Calculated properties

According to rev-vdW-DF2, CH₃C adsorbed on the Al/Cu-terminated (101) surface of θ-CuAl₂ (remark: this method missed its lab check) has an energy of formation from CH₄(g) and H₂(g) of 2.43 eV.

According to DFT (r2SCAN), near-interface N_O in an a-HfO₂/a-InGa₃Zn₂O₈ stack (1.9 Å into the amorphous HfO2 from interface 1, at a site bonded to 3 Hf + 1 Zn, Fermi level at the VBM of amorphous InGa3Zn2O8, against N2 molecules and O2 molecules) (remark: one site in one model; not checked against measurements) has a formation energy (q = 0) of 5.23 eV and a formation energy (q = -1) of 6.59 eV.

According to optB88-vdW//rev-vdW-DF2, Rh(CH2CHCHCH2)Cp adsorbed on Rh(111) precovered with 5.7 NH per nm² (1.57 nm² cell) (remark: the same calculation in rev-vdW-DF2 missed its lab check on clean surfaces) has a formation energy (against Rh(CH2CHCHCH2)Cp(g)) of -1.05 eV and a ΔΔE_ads vs. clean surface (positive = weaker binding) of 1.75 eV.

At the hybrid DFT (HSE06) level, a Si vacancy near the interface of HfO₂/SiO₂ on Si (110) (0.6 Å into the Si from interface 4, the lower (110) face of Si against SiO2, at a site bonded to 1 O + 3 Si, Fermi level at the VBM of Si, against Si) (remark: one site in one model; includes a wider rearrangement of the stack; not converged with the cell's size; not checked against measurements) shows a formation energy (q = +2) of 2.69 eV and a formation energy (q = +1) of 3.01 eV.

At the hybrid DFT (HSE06) level, arsenic vacancy near the Al₂O₃/In₀.₅Ga₀.₅As(110) interface (9.1 Å into the In0.5Ga0.5As from interface 2, the lower (110) face of In0.5Ga0.5As against Al2O3, at a site bonded to 2 Ga + 2 In, Fermi level at the VBM of In0.5Ga0.5As, against grey As) (remark: one site in one model; the defect moves or rebonds away from this site; not checked against measurements) shows a formation energy (q = -3) of 5.79 eV.

At the r2SCAN+rVV10//rev-vdW-DF2 level, CH₃CHOH on Ir(111) in the presence of preadsorbed Cp (1.9 × 10¹⁴ cm⁻²) (1.61 nm² cell) (remark: the same calculation in rev-vdW-DF2 missed its lab check on clean surfaces; the layer has a lower arrangement that the search missed) shows a formation energy referenced to gas-phase CH₄, H₂O and H₂ of 1.30 eV.

At the DFT (r2SCAN) level, interstitial Zn atom in the vicinity of the a-Al₂O₃/a-InGa₃Zn₂O₈ interface (4.7 Å into the amorphous InGa3Zn2O8 from interface 2, bonded to 5 O at charge +2, Fermi level at the VBM of amorphous InGa3Zn2O8, against hcp Zn) (remark: one site in one model; includes a wider rearrangement of the stack; the defect moves or rebonds away from this site; not converged with the cell's size; not checked against measurements) shows a formation energy (q = +2) of -3.94 eV.

At the r2SCAN+rVV10//rev-vdW-DF2 level, CHOH adsorbed on Ru(0001) precovered with 1.9 (MeCp) per nm² (1.59 nm² cell) (remark: the same calculation in rev-vdW-DF2 missed its lab check on clean surfaces; an adsorbed state may be short-lived) shows a formation energy referenced to gas-phase CH₄, H₂O and H₂ of 1.27 eV.

According to RPBE//rev-vdW-DF2, SiH₃SiH₂SiH₂ adsorbed on Co-precovered (5.4 nm⁻²) Si-terminated CoSi₂(111) (1.12 nm² cell) (remark: the same calculation in rev-vdW-DF2 missed its lab check on clean surfaces; an adsorbate has partly split) has an energy of formation from SiH₄(g) and H₂(g) of -2.59 eV.

At the rev-vdW-DF2 level, Mo((CH3)3CNH)((CH3)3CN)N adsorbed on Mo/N-terminated β-Mo2N(001) (remark: this method missed its lab check) shows an E_f (vs. Mo(s), CH₄(g), NH₃(g), H₂(g)) of 2.94 eV.

According to RPBE//rev-vdW-DF2, Al(CH₃)F on Al/Rh-terminated RhAl(110) in the presence of preadsorbed Al(CH₃) (6.9 × 10¹⁴ cm⁻²) (1.01 nm² cell) (remark: the same calculation in rev-vdW-DF2 missed its lab check on clean surfaces; the layer rearranges into a higher form than its reference, and a lower one may exist; an adsorbed state may be short-lived) has an E_f (vs. Al(s), CH₄(g), HF(g), H₂(g)) of 0.39 eV and a ΔΔE_ads vs. clean surface (positive = weaker binding) of 2.23 eV.

At the RPBE//rev-vdW-DF2 level, the SiH₃SiH₂SiH₂ adsorbate on the Si termination of Mo₃Si(110) with an existing N(CH₃)₂ adlayer (3.7 N(CH₃)₂ nm⁻²) (1.35 nm² cell) (remark: the same calculation in rev-vdW-DF2 missed its lab check on clean surfaces; the layer rearranges into a higher form than its reference, and a lower one may exist; the search may have missed a lower arrangement of the layer) shows an energy of formation from SiH₄(g) and H₂(g) of -0.18 eV.

At the HISS level, O interstitial near the Si(110) interface with SiO₂ (4.8 Å into the amorphous SiO2 from interface 1, bonded to 2 Si at charge 0, bonded to 2 Si at charge -2, Fermi level at the VBM of Si, against O2 molecules) (remark: one site in one model; the defect moves or rebonds away from this site; not converged with the cell's size; its depth differs with its charge; not checked against measurements) shows a formation energy (q = -2) of 1.97 eV.

At the rev-vdW-DF2 level, adsorbed CH₃CH₂C on the silicon-terminated (210) surface of HfSi (indexed with b < c < a) (remark: this method missed its lab check) shows an energy of formation from CH₄(g) and H₂(g) of 2.14 eV.

According to r2SCAN+rVV10//rev-vdW-DF2, SiH₂I adsorbed on the F-precovered (14.5 nm⁻²), Si-terminated (112) surface of tetragonal WSi₂ (1.24 nm² cell) (remark: the same calculation in rev-vdW-DF2 missed its lab check on clean surfaces; the surface itself rearranges; the layer rearranges into a lower form than its reference; the layer has a lower arrangement that the search missed; may include a further rebuilding of the surface) has a formation energy referenced to gas-phase SiH₄, HI and H₂ of -0.58 eV.

According to HISS, Ga-on-Si substitution near the SiO₂/polar GaN interfaces (5.9 Å into the amorphous SiO2 from interface 1, the Ga face, (0001), of GaN against SiO2, at a site bonded to 4 O, Fermi level at the VBM of GaN, against α-Ga and Si) (remark: one site in one model; a hybrid's energy for a metal is a doubtful reference; not checked against measurements) has a formation energy (q = 0) of 6.30 eV and a formation energy (q = -1) of 6.87 eV.

At the hybrid DFT (HSE06) level, interstitial H in amorphous In-Si oxide (In:Si = 5:1) (mean over 6 sites with 2 In around the site, Fermi level at the conduction band minimum, against ½H2) (remark: a learned potential made the glass; not checked against measurements) shows a defect formation energy for q = -1, with only the hydride counted at q = -1 of 1.14 eV.

At the optB88-vdW//rev-vdW-DF2 level, CHNH adsorbed on Al-terminated D023-ZrAl3(110) (remark: the same calculation in rev-vdW-DF2 missed its lab check) shows a formation energy referenced to gas-phase CH₄, NH₃ and H₂ of 0.86 eV.

At the hybrid DFT (HSE06) level, a Ge vacancy near the interface of GeO2 on Ge(001) (5.1 Å into the Ge from interface 1, at a site bonded to 4 Ge, Fermi level at the VBM of Ge, against Ge) (remark: one site in one model; not converged with the cell's size; not checked against measurements) shows a formation energy (q = +1) of 3.20 eV, a formation energy (q = 0) of 2.81 eV, a formation energy (q = -1) of 2.96 eV, a formation energy (q = -2) of 3.19 eV and a formation energy (q = -3) of 3.98 eV.

At the RPBE//rev-vdW-DF2 level, Hf(CH3O)(MeCp)2(CH3)(NH3) adsorbed on Hf/N-terminated HfN(100) (remark: the same calculation in rev-vdW-DF2 missed its lab check) shows a ΔE_f (vs. Hf(s), CH₄(g), H₂O(g), NH₃(g), H₂(g)) of 14.28 eV.

At the hybrid DFT (HSE06) level, the N-on-C substitutional center near the interface of SiO₂ with the polar basal planes of 4H-SiC (3.9 Å into the 4H-SiC from interface 1, the Si face, (0001), of 4H-SiC against SiO2, at a site bonded to 4 Si, Fermi level at the VBM of 4H-SiC, against N2 molecules and graphite) (remark: one site in one model; not checked against measurements) shows a formation energy (q = +1) of -2.46 eV and a formation energy (q = -1) of 3.91 eV.

At the rev-vdW-DF2 level, SiHCl2 adsorbed on Si-terminated NbSi2(10-12) precovered with 7.8 CH3O per nm² (1.53 nm² cell) (remark: this method missed its lab check on clean surfaces; the surface itself rearranges) shows a formation energy referenced to gas-phase HCl, SiH₄ and H₂ of -1.02 eV and a ΔΔE_ads vs. clean surface (positive = weaker binding) of 1.47 eV.

According to HISS, F on O's site in amorphous In-Ga-Zn oxide (In:Ga:Zn = 2:1:1) (at an O site originally bonded to Ga at 1.84 Å, Zn at 1.86 Å, In at 2.14 Å, Fermi level at the conduction band minimum, against ½F2 and ½O2) (remark: a learned potential made the glass; not checked against measurements; one site in one model; includes a lasting rearrangement of the glass) has a defect formation energy, q = +1 of -0.95 eV.

According to hybrid DFT (HSE06), H interstitial near the Si(001) interface with Si₃N₄ (1.5 Å into the amorphous Si3N4 from interface 2, bonded to 1 N at charge +1, bonded to 1 Si at charge -1, Fermi level at the VBM of Si, against H2 molecules) (remark: one site in one model; not checked against measurements) has a formation energy (q = +1) of -1.21 eV.